Simulation summary

transition-state theory on r2SCAN+rVV10 (no better than guessing on published processes) gives the initial uptake of (cyclopentadienyl)trimethoxohafnium after the inhibitor (dimethylamino)trimethylsilane (100 Pa; a layer with a one-molecule gap in each cell wherever it stays) on clean W(110) vs. amorphous SiO₂ with 4.1 OH/nm² (partial pressure of the precursor: 10 Pa) (remark: this method missed its lab check on sticking probabilities; first steps on ideal surfaces, not a film's selectivity; one patch of a glass that a learned potential made; the slab has a lower form; this approach missed its lab check on selectivity; uptake on SiO2 is rough; uptake on W(110) may be too high) a log10 uptake rate on W(110) minus log10 uptake rate on SiO₂ at 150 °C of 1.6 and a log10 uptake rate on W(110) minus log10 uptake rate on SiO₂ at 250 °C of 3.0.